Crystal, Symmetry, Case, Theory, Remark, Result, experiment
Si3CGe2, "C2221, orthorhombic", -, HSE06, -, calculated widest gap near the Fermi level 0.900 eV; calculated gap between filled and empty levels 0.900 eV, -
ilmenite NiTiO3, "R-3, rhombohedral", "Ti-site Mo, 1 in 8", GW (G0W0 from r²SCAN), not the ground state; doubtful, calculated widest gap near the Fermi level 1.474 eV; calculated gap between filled and empty levels 0.913 eV, -
ordered Ge0.5Si0.5O2, "Pmmm, orthorhombic", -, PBEsol, -, calculated widest gap near the Fermi level 2.950 eV; calculated gap between filled and empty levels 2.950 eV, -
CaSnP2O8, "C2/m, monoclinic", "Sn-site Sb, 1 in 4", PBEsol, -, calculated widest gap near the Fermi level 1.532 eV; calculated gap between filled and empty levels 0.187 eV, -
ordered Hf0.8Zr0.2S0.2Se1.8, "P3m1, trigonal", -, HSE06+D3(BJ), -, calculated widest gap near the Fermi level 1.116 eV; calculated gap between filled and empty levels 1.116 eV, -
haydeeite (MgH6Cu3O6Cl2), -, "neutral Li interstitial, 36-atom cell", HSE06, doubtful, calculated widest gap near the Fermi level 2.191 eV, -
cotunnite HfO2, Pnma, "Te substituting for Hf, 1 in 8", HISS, -, calculated widest gap near the Fermi level 4.883 eV; calculated gap between filled and empty levels 4.883 eV, undoped HfO2 (phase not stated): band gap = 5.8 eV
RbAgHgSe2, "C2/m, monoclinic", "Ag-site Mg, 1 in 6", HSE06, -, calculated widest gap near the Fermi level 0.848 eV; calculated gap between filled and empty levels 0.000 eV, -
AgCd2AlTe4, "I-42m, tetragonal", -, r²SCAN+D3(BJ), -, calculated widest gap near the Fermi level 1.388 eV; calculated gap between filled and empty levels 1.388 eV, -
USeO5, "P21/m, monoclinic", "O-site N (site 1 of 3), 1 in 20", RS-DDH, -, calculated widest gap near the Fermi level 3.626 eV; calculated gap between filled and empty levels 3.626 eV; net spin moment of the cell 1 μB; largest spin moment on one atom 0.605 μB, -
ordered Cd0.75Zn0.25Se0.75Te0.25, "Pmm2, orthorhombic", -, HSE06, -, calculated widest gap near the Fermi level 1.346 eV; calculated gap between filled and empty levels 1.346 eV, -
Ga5BAs6, "Cm, monoclinic", -, HSE06, -, calculated widest gap near the Fermi level 1.075 eV; calculated gap between filled and empty levels 1.075 eV, -
RbCu2Br3, "Cmcm, orthorhombic", "Br-site I (4-fold site), 1 in 12", HSE06, -, calculated widest gap near the Fermi level 3.263 eV; calculated gap between filled and empty levels 3.263 eV, -
Zn3Mo2O9, "P21/m, monoclinic", "Zn-site Ge (site 2 of 3), 1 in 6", HSE06, -, calculated widest gap near the Fermi level 3.350 eV; calculated gap between filled and empty levels 3.350 eV, -
Cd6S2SeTe3, "P3m1, trigonal", "neutral Se-on-Te antisite (site 1 of 3), 36-atom cell", r²SCAN+rVV10, -, calculated widest gap near the Fermi level 0.503 eV; calculated gap between filled and empty levels 0.503 eV, -
RbYIn2Cl6, "R3, rhombohedral", "neutral native Y interstitial, 30-atom cell", DD-RSH-CAM, -, calculated widest gap near the Fermi level 2.115 eV; calculated gap between filled and empty levels 1.950 eV; net spin moment of the cell 1 μB; largest spin moment on one atom 0.260 μB, -
Mg3ZnO4, Cm, -, DD-PBE0, -, calculated widest gap near the Fermi level 5.764 eV; calculated gap between filled and empty levels 5.764 eV, -
CaGe2O5, P-1, "Zn substituting for Ge (site 3 of 3), 1 in 8", DD-RSH-CAM, doubtful, calculated widest gap near the Fermi level 3.219 eV, -
ordered Cd0.125Hg0.25Zn0.625S, "P3m1, trigonal", "S-site Sb (site 5 of 8), 1 in 24", HSE06, -, calculated widest gap near the Fermi level 0.972 eV; calculated gap between filled and empty levels 0.000 eV, -
MgCdZn4S6, "R3m, rhombohedral", -, DD-RSH-CAM, -, calculated widest gap near the Fermi level 3.440 eV; calculated gap between filled and empty levels 3.440 eV, -
CsMgH3, "R-3m, rhombohedral", "Mg-site Ca (site 1 of 2), 16.7% Ca", M11, "doubtful: differences from other cells or methods may come from unequal k-meshes, smearings or other settings", calculated widest gap near the Fermi level 9.010 eV; calculated gap between filled and empty levels 9.010 eV, -
In2Te3, Cm, "Sb substituting for Te (3-fold site), 1 in 21", HSE06, "doubtful: a missing or small moment may come from starting with too little spin, or none", calculated widest gap near the Fermi level 0.945 eV, undoped In2Te3 (F-43m): band gap = 1.0 eV (298 K)
AgInPtO4, Imma, -, HISS, -, calculated widest gap near the Fermi level 2.755 eV; calculated gap between filled and empty levels 2.755 eV, -
ordered GeS0.5Se0.25Te0.25, "R3m, rhombohedral", -, r²SCANh, -, calculated widest gap near the Fermi level 0.754 eV; calculated gap between filled and empty levels 0.754 eV, -